{"compound": "yttrium-doped wurtzite Al0.75Sc0.25N (8.33% of cation sites)", "system": "(0001) layer biaxially strained by -2%, one Al32Sc12Y4N48 quasirandom cell, no configurational averaging", "method": "LDA", "remark": "the same calculation in HSE06 missed its lab check", "computed electronic band gap (counting any defect levels) [eV]": 3.2}
{"compound": "vapor-phase exchange reaction of WOCl4 with SiH3N(CH3)2 yielding WO(N(CH3)2)Cl3 + SiH3Cl", "method": "transition-state theory with Eckart tunneling on ωB97M-V//ωB97X-D3(BJ)", "remark": "not checked against measurements", "log10 rate constant (cm3 molecule-1 s-1, 100 °C, high-P limit)": -19.1, "log10 rate constant (cm3 molecule-1 s-1, 200 °C, high-P limit)": -18.5, "log10 rate constant (cm3 molecule-1 s-1, 300 °C, high-P limit)": -18.1, "log10 rate constant (cm3 molecule-1 s-1, 400 °C, high-P limit)": -17.8}
{"compound": "Ti(HBr)NBr adsorbed on the N/Ti termination of TiN(100)", "method": "r2SCAN+rVV10//rev-vdW-DF2", "remark": "the same calculation in rev-vdW-DF2 missed its lab check", "formation energy w.r.t. Ti(s) + HBr(g) + NH3(g) + H2(g) [eV]": -2.68}
{"compound": "gas-phase reaction W(CO)5(PF3) → W(CO)5 + PF3", "method": "a collision-limit estimate on PBE0-D3(BJ)", "remark": "not checked against measurements", "upper limit of log10 k∞ (k∞ in s⁻¹) at 200 °C": -2.5, "upper limit of log10 k∞ (k∞ in s⁻¹) at 300 °C": 1.0, "upper limit of log10 k∞ (k∞ in s⁻¹) at 400 °C": 3.6}
{"compound": "pristine Si(100) in the p(2×2) asymmetric-dimer structure", "system": "band of the N-C stretch of CH2 bonded to C and N (mixed with the rock of CH3 bonded to C; the lower in wavenumber of 2 such; 2 modes per cell) at the reacting site after the step Hf(NEtMe)4 → Hf(NEtMe)3* + NEtMe*, 1.2 nm² per periodic cell", "method": "r2SCAN+rVV10", "remark": "not checked against measurements; this method's intensities are noisy on Si and Ge, and weak ones by twofold or more; the product may have lower forms", "IR intensity per cell with the field normal to the surface [km/mol]": 5.6}
{"compound": "Al–O bond cleavage in Al(OH)2(H2O)-OAl(OH)2(H2O) (a cluster model of Al2O3) by HCl in aqueous solution", "system": "3 more waters included explicitly, 1 mol dm⁻³ etchant with its components already associated, metal first takes up the new ligand", "method": "r2SCAN-D4/SMD//B3LYP-D4", "remark": "this method missed its lab check; the change with temperature is unreliable; the metal has fewer neighbors than in many solids, so may react far more easily than its film; the metal may hold too few waters; ωB97M-V's barriers on metals are below measured ones; forms with a further bridge, which can be much lower, were left out", "common logarithm of the transition-state theory (TST) rate per bond per second with 1 molar pre-associated etchant at 80 °C": 4.1}
{"compound": "scandium trialuminide", "space_group": "Pm-3m", "system": "Al lattice sites left vacant at random, 4% of Al sites, equivalent to 2.9 per 100 total lattice sites", "method": "LDA on PBEsol geometries", "electronic density of states at the Fermi energy, N(E_F) [states/(eV atom)]": 0.33}
{"compound": "OH-terminated amorphous TiO2 (4.1 OH nm⁻²)", "system": "reaction O-H* + HfCpCl3 → O-Hf(C5H5)Cl2* + HCl (HfCpCl3 = trichloro(cyclopentadienyl)hafnium), 1.46 nm² surface unit cell, gas-phase pressure of 10 Pa", "method": "transition-state theory on HSE06-D3(BJ)//r2SCAN+rVV10", "remark": "not checked against measurements; one patch of a glass that a learned potential made; with estimated vibrations", "E_a for desorption of the gaseous product (Arrhenius, 250 °C) [eV]": 0.46, "log10 k in s⁻¹ for the product desorption step at 250 °C": 11.5}
{"compound": "copper dialuminide", "space_group": "I4/mcm", "system": "freestanding 0.75 nm thick membrane with (101) surface orientation, made, 12-atomic-layer slab, both surfaces Al-terminated, unrelaxed spacing of 0.34 Å to the subsurface Cu layer, ordered H adlayer (4.3 atoms/nm²) on the top surface, T = 300 K, transport along [1-1-1]", "method": "PBEsol on rescaled r2SCAN geometries", "remark": "not checked against measurements", "ballistic conductance per unit width for a Fermi level shift of -0.2 eV [G₀/nm]": 5.03, "ballistic conductance per unit width for a Fermi level shift of -0.1 eV [G₀/nm]": 4.77, "ballistic conductance per unit width for a Fermi level shift of +0.1 eV [G₀/nm]": 4.94, "ballistic conductance per unit width for a Fermi level shift of +0.2 eV [G₀/nm]": 4.51}
{"compound": "TiSi2", "space_group": "Fddd", "system": "C trapped at a vacancy of Ti, C next to 4 Si, including the vacancy's formation, C taken from diamond, removed Ti referred to the pure element", "method": "r2SCAN", "remark": "not checked against measurements", "solution energy without ZPE correction [eV]": 5.53}
{"compound": "F_O defect in a-Ga-Zn-O (Ga/Zn = 1/2)", "system": "oxygen site, original nearest neighbors: Ga 1.87 Å, Zn 1.99 Å, Zn 2.20 Å, Zn 2.21 Å", "method": "HSE06 (relaxed in HSE06)", "remark": "a learned potential made the glass; not checked against measurements; one site in one model", "incorporation energy of ½F2 into the O vacancy (initial charge 0, final charge +1, Fermi energy at the CBM, negative if exothermic) [eV]": -3.73, "incorporation energy of ½F2 into the O vacancy (initial charge +2, final charge +1, Fermi energy at the CBM, negative if exothermic) [eV]": -5.06}
{"compound": "ruthenium monoaluminide", "space_group": "Pm-3m", "system": "free-standing wire, 0.8 nm across and running along [110],, 16 atoms per unit cell, composition Al8Ru8", "method": "PBEsol on rescaled r2SCAN geometries", "largest atomic moment, m_max [Bohr magnetons]": 0.81, "lowest site magnetic moment (largest moment taken as positive) [Bohr magnetons]": -0.02, "summed site magnetic moments Σm_i per 16-atom cell [Bohr magnetons]": 3.54}
{"compound": "amorphous SiO2 with a surface OH density of 4.1 nm⁻²", "system": "C atom (bonded to 3 H and Al; one of 2 alike) of intact adsorbed AlMe2Cl, areal coverage of 0.69 per square nanometer", "method": "r2SCAN+rVV10", "remark": "one small patch, and a learned potential made the glass; the surface is metastable, as it has a lower form", "d(C–H) [Å]": 1.09, "d(C–Al) [Å]": 1.94, "Δz above the uppermost heavy atom of the adsorbate-free surface [Å]": 2.8}
{"compound": "the gas-phase dissociative ionization e⁻ + Sc(vinyl)Cl2 → Sc(vinyl)Cl⁺ + Cl + 2 e⁻", "method": "ωB97M-V//ωB97X-D3(BJ)", "remark": "not checked against measurements", "thermochemical threshold at 0 K [eV]": 11.58}
{"compound": "hydroxylated wz-ZnO(10-10) (surface densities in nm⁻²: terminal OH 3.0, bridging OH 3.0, H2O 3.0)", "system": "band of the bend of OH bonded to Zn (mixed with the torsion of OH2 bonded to Zn; 4 modes per cell), 1.3 nm² per periodic cell", "method": "r2SCAN+rVV10", "remark": "such values missed their lab check in r2SCAN+rVV10", "harmonic vibrational frequency of the band's lowest mode [1/cm]": 712, "ω_harm (highest mode of the band) [1/cm]": 730}
{"compound": "zinc-blende BP", "space_group": "F-43m", "system": "Sb on B's site, neutral, 1e20 defects/cm³, 300 K, relaxation-time approximation", "method": "PBEsol (partly with r2SCAN force constants) + T-matrix and Boltzmann transport", "remark": "the same calculation in r2SCAN missed its lab check; rough, as its electronic state depends on the k-points", "frequency below which phonons carry 50% of the heat [THz]": 5.5, "Λ_ph at 50% cumulative κ_ph [nm]": 110}
{"compound": "gaseous Mo(NMe2)⁺", "system": "cation of: (dimethylamido)molybdenum", "method": "ωB97M-V//ωB97X-D3(BJ)", "multiplicity of the most stable spin state": 5}
{"compound": "Ru in place of one Si atom 0.5 Å below the Si-terminated tetragonal WSi2(112) surface", "method": "r2SCAN+rVV10 on rescaled rev-vdW-DF2 geometries", "remark": "the same calculation in rev-vdW-DF2 missed its lab check on pure metals", "Ru_Si defect formation energy with chemical potentials from solid Ru and solid Si [eV]": 0.59, "energy of segregation from the corresponding site 4.4 Å deep to this site (negative if favorable) [eV]": -2.00}
{"compound": "gas-phase reaction SiH3(nPr) → SiH4 + propene", "method": "ωB97M-V//PBE0-D3(BJ)", "remark": "not checked against measurements", "enthalpy of activation at 298 K (one step) [kJ/mol]": 311.2, "ΔG^‡ for one step at 298 K, 1 bar [kJ/mol]": 315, "ΔG^‡ for one step at 500 K, 1 bar [kJ/mol]": 316, "ΔG^‡ for one step at 700 K, 1 bar [kJ/mol]": 318}
{"compound": "t-zirconium oxide", "system": "palladium at the zirconium position", "method": "r2SCAN", "remark": "the spin is unsure", "no. of unpaired electrons for defect charge -4": 0.0, "μ_Pd in the PAW sphere at defect charge state q = +6 [Bohr magnetons]": 0.38, "μ_Pd in the PAW sphere at defect charge state q = +3 [Bohr magnetons]": 0.06, "μ_Pd in the PAW sphere at defect charge state q = -3 [Bohr magnetons]": 0.71}
{"compound": "a shorted capacitor of wurtzite Al0.67Sc0.33N (0001) between Pt(111) electrodes", "system": "12 cation planes thick, ordered alloy with zigzag chains of the rarer cation, fcc Pt strained to fit the film, abrupt single-domain model", "method": "RPBE on r2SCAN+rVV10 geometries", "remark": "the same calculation in r2SCAN+rVV10 missed its lab check; includes any change in the interface's bonding", "switching-induced shift of the electron injection barrier (P away from minus toward the electrode) [eV]": -0.31}
{"compound": "gas-phase dissociative electron attachment e⁻ + guan → CH3CHNC(N(CH3)2)NCH(CH3)2 + CH3⁻", "system": "parent molecule: the neutral radical of the N,N'-diisopropyl-2-dimethylamidoguanidinato ligand", "method": "B2GP-PLYP-D3(BJ)//ωB97X-D3(BJ)", "remark": "not checked against measurements", "thermochemical threshold at 0 K [eV]": 0.76}
{"compound": "asymmetric 40.5° grain boundary (5 -14 3)/(-5 -13 6) (Σ23) in fcc Ag", "method": "r2SCAN", "radius of the largest empty sphere, measured to the nearest nucleus [Å]": 2.33}
{"compound": "neutral Ge–O bond hydrolysis in GeCl3–OGeH3 (GeO2 cluster model) in water", "system": "3 additional explicit water molecules, pure water, associative mechanism", "method": "ωB97M-V/C-PCM//B3LYP-D4", "remark": "this method missed its lab check", "free energy of the pre-reaction complex with respect to the isolated reactants at 25 °C [kJ/mol]": 37.4, "free energy of intermediate 1 (adduct) at 25 °C with respect to the separated reactants [kJ/mol]": 23.5, "ΔG(separated reactants → TS2) at 25 °C (H transfer) [kJ/mol]": 32.1, "ΔG of the second intermediate vs. separated reactants (adduct, 25 °C) [kJ/mol]": 34.8, "relative Gibbs energy of intermediate 3 (adduct, 25 °C, separated reactants = 0) [kJ/mol]": 27.5, "Gibbs energy ΔG of the post-reactive complex relative to the reactants at infinite separation (25 °C) [kJ/mol]": 28.4}